{"compound": "Rb4Th2(P2Se6)3", "space_group": "P-1, no. 2", "method": "HSE06", "computed minimum vertical gap between the valence and conduction bands [eV]": 2.39, "bandgap calculated with spin–orbit coupling (SOC) [eV]": 2.32, "computed lowest direct energy gap with spin–orbit effects [eV]": 2.38}
{"compound": "Ba2MgCu3As4", "space_group": "P-4m2, no. 115", "method": "r2SCAN", "shear modulus G [GPa]": 38.3, "elastic modulus (E) [GPa]": 96.5, "Poisson's ratio (μ)": 0.26, "crystallographic density D_x [g/cc]": 6.25, "bulk modulus [GPa]": 66.7, "universal anisotropy factor A_U": 0.40}
{"compound": "CsNaCeS3", "space_group": "P21/m", "method": "r²SCAN+rVV10", "m_h* (∥ b) [m0]": 2.6, "hole effective mass along [101] [m0]": 3.8, "m*_h (7° off [10−1]) [m0]": 10}
{"compound": "β-K2Hg3Ge2S8", "method": "r²SCAN+rVV10", "K/μ": 2.08, "longitudinal wave velocity [km s⁻¹]": 2.97, "shear wave velocity [km s⁻¹]": 1.61, "Debye velocity [km s⁻¹]": 1.79, "T_Debye [K]": 181, "κ_L,min [W m⁻¹ K⁻¹]": 0.40}
{"compound": "Zr4CoAg", "space_group": "P4/mcc, no. 124", "method": "r2SCAN", "avg. Bader charge (Zr) [e]": 0.79, "avg. Bader charge (Co) [e]": -1.90, "avg. Bader charge (Ag) [e]": -1.25}
{"compound": "Tl4CeY3S8", "space_group": "R-3m", "method": "r²SCAN+rVV10", "electric field gradient V_zz at Y [×10²¹ V/m²]": 1.96, "η_Q(Y)": 0.34}
{"compound": "BaY2PdO5", "space_group": "P4/mbm, no. 127", "method": "r2SCAN", "basal-plane hole effective mass [m0]": 3.4, "effective hole mass along the crystallographic c axis [m0]": 2.4}
{"compound": "KSbH2Br8", "space_group": "P-1, no. 2", "method": "r²SCAN+rVV10 shifted to the HSE06 gap", "RI at 589 nm (vibration direction 29° from b)": 2.15, "n (λ = 589 nm, E at 22° to a)": 2.33, "refractive index n for 589 nm light polarised almost normal to the a–b plane": 2.38}
{"compound": "AgAuS2", "space_group": "P21/c", "method": "r²SCAN shifted to the HSE06 gap", "refractive index n (λ → ∞)": 3.44, "electronic dielectric constant": 11.8, "real part of the complex refractive index at 589 nm": 4.37, "optical birefringence (λ → ∞)": 1.101, "birefringence at 589 nm": 2.232, "photon energy hν at the 1 per micron onset of direct absorption [eV]": 1.39}
{"compound": "Lu2CuO4", "space_group": "I4/mmm", "method": "r2SCAN", "conduction-band effective mass [m0]": 0.90}
{"compound": "C10H10Cl6OZr", "space_group": "P-1", "method": "r²SCAN+rVV10", "computed electronic band gap [eV]": 2.98}
{"compound": "Rb2AmCl6", "space_group": "I4/m, no. 87", "method": "r²SCAN+rVV10", "mean atomic volume [Å3/atom]": 29.9}
{"compound": "Cs3Ce2PuTe6", "space_group": "C2/m", "method": "r²SCAN+rVV10", "mean atomic volume [Å3/atom]": 41.7}
{"compound": "Ca2MgAl2Si3O12", "space_group": "P-1", "method": "r2SCAN", "C45 [GPa]": -12.8, "C46 [GPa]": -3.1, "C56 [GPa]": -1.1}
{"compound": "Sc4GeTe2Se", "space_group": "P2/m, no. 10", "method": "r2SCAN", "reflectance dip wavelength [nm]": 420, "dip reflectivity R_dip [%]": 31}
{"compound": "Nb6VRu", "space_group": "I4/mmm", "method": "r2SCAN", "Fermi-level density of states [per eV per atom]": 0.77}
{"compound": "Ag3ZnGa2", "space_group": "Pmmn, no. 59", "method": "r2SCAN", "ρλ product along the least favorable axis [×10⁻¹⁶ Ω m²]": 12.8}
{"compound": "PbNi2F9", "space_group": "C2", "method": "r²SCAN+U", "m_e* along b [m0]": 1.8, "electron effective mass along the a axis [m0]": 6.3}
{"compound": "TlGaP4O12", "space_group": "C2/m", "method": "r2SCAN", "mean atomic volume [Å3/atom]": 14.7}
{"compound": "Tl2SnTeSe5", "space_group": "Cmc21", "system": "119Sn Mössbauer spectrum", "method": "r²SCAN+rVV10", "isomer shift (IS) at the Sn site relative to CaSnO3 or SnO2 [mm/s]": 1.64, "Sn quadrupole splitting [mm/s]": 0.75, "electric field gradient V_zz at Sn [×10²¹ V/m²]": -8.76, "η_Q(Sn)": 0.44}
{"compound": "C6H18Si2Te", "space_group": "C2/c, no. 15", "method": "r²SCAN+rVV10", "conduction-band effective mass [m0]": 1.70}
{"compound": "HgCd3Te4", "space_group": "I-42m, no. 121", "method": "r²SCAN+rVV10 shifted to the HSE06 gap", "refractive index at 589 nm (E ⊥ c)": 3.18, "refractive index at 589 nm for light polarized along c": 3.17}
{"compound": "perovskite CaRhO3", "space_group": "Pnma", "method": "HSE06", "maximum absolute local magnetic moment on Rh (atomic-sphere integration) [Bohr magnetons]": 0.54, "maximum absolute local magnetic moment on O (atomic-sphere integration) [Bohr magnetons]": 0.12}
{"compound": "stannous metaphosphate", "space_group": "Pbca, no. 61", "method": "r²SCAN+rVV10", "m_e* along b [m0]": 0.75, "electron effective mass along the c axis [m0]": 0.88, "electron effective mass along the a axis [m0]": 1.0}
{"compound": "cupric selenate", "space_group": "C222_1, no. 20", "method": "r²SCAN+U", "mean atoms-in-molecules (AIM) basin volume for Cu [Å3]": 11.8, "mean atoms-in-molecules (AIM) basin volume for Se [Å3]": 7.9, "mean atoms-in-molecules (AIM) basin volume for O [Å3]": 15.8}
{"compound": "La4Sb2N2S", "space_group": "C2/m, no. 12", "method": "r²SCAN+rVV10", "shear modulus G [GPa]": 23.7, "elastic modulus (E) [GPa]": 59.4, "Poisson's ratio (μ)": 0.25, "crystallographic density D_x [g/cc]": 5.84, "bulk modulus [GPa]": 30.8, "universal anisotropy factor A_U": 4.4}
{"compound": "Cd5(BO3)3Cl", "space_group": "Cm, no. 8", "method": "r2SCAN", "electric field gradient V_zz at Cl [×10²¹ V/m²]": 4.62, "η_Q(Cl)": 0.52, "Cl quadrupolar coupling constant C_Q (absolute value) [MHz]": 9.13, "highest Cl NQR frequency [MHz]": 4.76}
{"compound": "HfTiSb", "space_group": "P4/nmm, no. 129", "method": "r2SCAN", "bare Drude plasma energy [eV]": 3.64, "unscreened plasma energy (minimum over polarisation directions) [eV]": 2.48, "energy of the lowest-lying plasmon [eV]": 17.60, "percentage of solar radiation absorbed by an opaque slab [%]": 46, "luminous transmittance of a 10 nm thick film [%]": 25, "width of the hyperbolic region [eV]": 0.00}
{"compound": "TaFeCoSn", "space_group": "F-43m, no. 216", "method": "r2SCAN", "tantalum 5d occupation number per atom": 4.1, "mean energy of the filled tantalum 5d states measured from the Fermi level [eV]": -2.91, "iron 3d occupation number per atom": 7.0, "mean energy of the filled iron 3d states measured from the Fermi level [eV]": -1.66, "cobalt 3d occupation number per atom": 7.9, "mean energy of the filled cobalt 3d states measured from the Fermi level [eV]": -2.11}
{"compound": "SrLa3Ir", "space_group": "Imma, no. 74", "method": "r2SCAN", "Drude plasma frequency [eV]": 2.11, "rms band velocity at the Fermi level [×10⁵ m/s]": 2.44, "ρλ [×10⁻¹⁶ Ω m²]": 28.8, "minimum plasma energy ħω_p [eV]": 1.75, "largest intraband plasma frequency [eV]": 2.57, "ρλ product along the best axis [×10⁻¹⁶ Ω m²]": 20.4}
{"compound": "Li3Pu2ZrS6", "space_group": "C2/m, no. 12", "method": "r2SCAN", "mean atoms-in-molecules (AIM) basin volume for Li [Å3]": 3.9, "mean atoms-in-molecules (AIM) basin volume for Pu [Å3]": 20.3, "mean atoms-in-molecules (AIM) basin volume for Zr [Å3]": 13.2, "mean atoms-in-molecules (AIM) basin volume for S [Å3]": 29.9}
{"compound": "ErZn5", "space_group": "P6_3/mmc, no. 194", "method": "r2SCAN", "Fermi-level density of states [per eV per atom]": 0.25}